First-principles data

Crystal & Space group & Theory & Bulk modulus [GPa] \\
\hline
BiBaF₅ & P2₁/c & r²SCAN+rVV10 & 44 \\
RuLa₂LiO₆ & P2₁/c & r²SCAN+rVV10 & 111 \\
Mo₂Dy₂O₇ pyrochlore & - & DFT-r2SCAN & 205 \\
SrSHI & P6₃mc & r²SCAN+rVV10 & 23 \\